When Zr2TiRu3 [P4/mmm] is calculated with DFT-r2SCAN, the CIE L* is 79, the CIELAB red-green coordinate a* is 1, the CIE 1976 b* coordinate is 0.00 and the C* is 1.